DFT results

- monoclinic HfO2, Ti_Hf-Zr_Hf complex, charge -2, spin 1, about C1 symmetry, nucleus: O with 3 Hf at 2.10 to 2.19 Å and 1 Ti at 2.25 Å, 2.25 Å from the atom with the most spin: r²SCAN on HSE06 geometries (remark: the sign means little, as η is near 1) nuclear quadrupole coupling constant of ¹⁷O -0.55 MHz
- sapphire (Al2O3), La_Al-Zr_Al complex, charge 0, spin 1/2, about C3 symmetry, nucleus: O with 4 Al at 1.85 to 1.99 Å, 3.47 Å from the atom with the most spin, mean of 3 alike: r²SCAN on HSE06 geometries nuclear quadrupole coupling constant of ¹⁷O 2.13 MHz, integrated spin magnetization in the atom's Voronoi volume 0.006 electrons